First-principles data

[r2SCAN+U] potassium cerium cobalt fluoride KCeCoF6 in P-31c: absolute difference between majority- and minority-spin VBM energies = 1.93 eV, conduction band edge splitting ΔE_c between spin channels = 0.12 eV
[r2SCAN+rVV10] C38H24Co2N6O10 in P-1: absolute difference between majority- and minority-spin VBM energies = 0.15 eV, conduction band edge splitting ΔE_c between spin channels = 0.08 eV
[r2SCAN+U] CaCu3Fe2Sb2O12 in Pn-3: absolute difference between majority- and minority-spin VBM energies = 0.10 eV, conduction band edge splitting ΔE_c between spin channels = 0.16 eV
[r²SCAN] barium magnesium rhodium oxide Ba3MgRhO6 in R-3c: absolute difference between majority- and minority-spin VBM energies = 0.23 eV, conduction band edge splitting ΔE_c between spin channels = 2.40 eV
[r2SCAN+U] LaTiSi2O7 in C2: absolute difference between majority- and minority-spin VBM energies = 2.44 eV, conduction band edge splitting ΔE_c between spin channels = 0.56 eV
[r2SCAN+U] MgCo2SbO6 in R3: absolute difference between majority- and minority-spin VBM energies = 0.13 eV, conduction band edge splitting ΔE_c between spin channels = 0.11 eV
[r2SCAN+U+rVV10] cesium thallium chromium chloride CsTl2CrCl6 in P21/c: absolute difference between majority- and minority-spin VBM energies = 0.15 eV, conduction band edge splitting ΔE_c between spin channels = 1.15 eV
[r2SCAN+U+rVV10] thallium barium manganese chloride TlBa2MnCl8 in P-1: absolute difference between majority- and minority-spin VBM energies = 0.02 eV, conduction band edge splitting ΔE_c between spin channels = 2.37 eV